DFT results

r²SCAN predicts that ordered Ba₀.₅Sr₀.₅Ga₂O₄ [Imm2] (remark: signs depend on the cell's orientation) has a piezoelectric stress coefficient (e15) of 0.18 C/m², a piezoelectric stress coefficient (e24) of -0.09 C/m², a piezoelectric stress coefficient (e31) of -0.03 C/m², a piezoelectric stress coefficient (e32) of 0.23 C/m² and a piezoelectric stress coefficient (e33) of -1.22 C/m².